{"formula": "Ru", "sg": "P63/mmc", "case": "in shear on (0001) along [2-1-10], other stresses relaxed", "xc": "DFT-r2SCAN", "remark": "past the first instability in r2SCAN", "true shear stress (at 10.5% shear strain) [GPa]": 17.3, "true shear stress (at 14% shear strain) [GPa]": 19.4, "true shear stress (at 15.9% shear strain) [GPa]": 19.7, "true shear stress (at 17.5% shear strain) [GPa]": 19.5, "true shear stress (at 18.4% shear strain) [GPa]": 19.1, "true shear stress (at 19.2% shear strain) [GPa]": 18.6}
{"formula": "cubic diamond (carbon)", "case": "pair made of magnesium on a lattice site and tin on a lattice site, charge -1, spin 1/2, about C1 symmetry, nucleus: C with 3 C at 1.43 to 1.55 Å and 1 Mg at 1.82 Å, with the most spin", "xc": "DFT-HSE06", "principal ¹³C hyperfine value (smallest in size) [MHz]": 116, "principal ¹³C hyperfine value (middle in size) [MHz]": 116, "principal ¹³C hyperfine value (largest in size) [MHz]": 261, "core-polarization part of the isotropic ¹³C hyperfine coupling [MHz]": -57.6}